We ran r²SCAN+rVV10 shifted to the HSE06 gap on RuHCl6 [C2/m] and found that its theoretical onset above band gap is 0.22 eV, its onset of direct absorption at 10 per μm is 1.87 eV, its direct absorption at 589 nm is 21 per μm and its efficiency of an ideal solar cell 0.5 μm thick by direct absorption is 24.6 %.
We ran r2SCAN on YNi6Si4 [P-6m2] and found that its colour CIELAB (L*) is 75, its colour CIELAB (a*) is -1, its colour CIELAB (b*) is 6 and its colour CIELAB (C*) is 6.
When Sc8GaC4 [I4/m] is calculated with r2SCAN, the field gradient Vzz (Ga) is 4.89 ×10²¹ V/m², the field gradient's asymmetry (Ga) is 0.00, the quadrupole coupling size (Ga) is 20.2 MHz, the highest NQR line (Ga) is 10.1 MHz, the field gradient Vzz (C) is 0.81 ×10²¹ V/m² and the field gradient's asymmetry (C) is 0.23.
When LaNi2PN [Cmcm] is calculated with r2SCAN, the states at the Fermi level per eV per atom of its element (La 5d) is 0.17, the states at the Fermi level per eV per atom of its element (La 4f) is 0.11, the states at the Fermi level per eV per atom of its element (Ni 3d) is 0.84, the states at the Fermi level per eV per atom of its element (P 3p) is 0.45 and the states at the Fermi level per eV per atom of its element (N 2p) is 0.53.